Simulation summary

Compound; System; Method; Shortest C–Si bond [Å]; Longest C-Si bond distance [Å]
bare 4H-SiC(11-20); "surface C atom (bonded to 4 Si; 1.5 Å below the surface's top heavy atom; one of 8 alike)"; r²SCAN+rVV10; 1.85; 1.93